First-principles data

r²SCAN gives interstitial H near the interface of SiO2 on relaxed Si0.25Ge0.75(001) (Si0.25Ge0.75 side of interface 1, 0.4 Å in, coordinated by 2 Si when charged +1 and by 1 Si when charged -1) (remark: one site in one model; a metastable level in HSE06; its rebonding leaves an atom further out short of a bond; the same calculation in HSE06 missed its lab check) an ε(0/-1) − E_VBM, Si0.25Ge0.75 of 0.06 eV.